crystal & space group & system & functional & remark & surface energy [J/m2] \\
\hline
As4BaTh3 & No. 166 & (0001) facet & r2SCAN+rVV10 & - & 1.11 \\
Rh2Th5 & No. 15 & (010) facet & r²SCAN & - & 1.19 \\
InIr2O6 & No. 11 & (110) facet & r²SCAN & may be polar & 1.41 \\
MgO4Zn3 & No. 31 & (010) facet & r²SCAN & - & 1.14 \\
Al5Sb3Te3 & No. 25 & (100) facet & r2SCAN+rVV10 & - & 0.63 \\
alpha-PbO2-type tin dioxide & - & (111) facet & r²SCAN & - & 1.52 \\
cesium hexafluoroplatinate(IV) (Cs2PtF6) & No. 164 & (01-11) facet & r2SCAN+rVV10 & - & 0.28 \\
Fe3Co4Al & Im-3m & (321) surface & r²SCAN & - & 2.89 \\
Ga3Ru4Sc & No. 229 & (211) facet & r²SCAN & - & 2.15 \\
Ag2CdSe2SiTe2 & No. 5 & (100) facet & r2SCAN+rVV10 & - & 0.34 \\
CaGe2La & No. 38 & (111) facet & r²SCAN & - & 0.71 \\
MoNiB2 & Pnma & (101) surface, no spin & r²SCAN & - & 2.93 \\
CdMg3S4 & No. 31 & (100) facet & r²SCAN & - & 0.60 \\
melilite-type barium magnesium disilicate & - & (101) facet & r²SCAN & - & 0.94 \\
wurtzite lanthanum nitride & No. 186 & (21-30) facet & r2SCAN+rVV10 & - & 1.00 \\
silicon monoselenide (SiSe) & No. 62 & (100) facet & r2SCAN+D4 & - & 0.39 \\
CuHfSi & No. 62 & (210) facet & r²SCAN & - & 1.83 \\
In6La5Sr & No. 71 & (001) facet & r²SCAN & - & 0.76 \\
Ba2IrO5 & Pnma & (001) surface & r²SCAN & - & 0.47 \\
Au3Nb & No. 123 & (103) facet & r2SCAN+rVV10 & - & 1.69 \\
In3SbSe6 & No. 2 & (010) facet & r2SCAN+rVV10 & - & 0.31 \\
Ga2MoO6 & No. 136 & (110) facet & r²SCAN & - & 0.57 \\
Hf6Rh7Ga16 & Fm-3m & (110) surface & r²SCAN & - & 1.48 \\
CaCu5-type Cu5Y & - & (11-20) facet & r²SCAN & - & 1.60 \\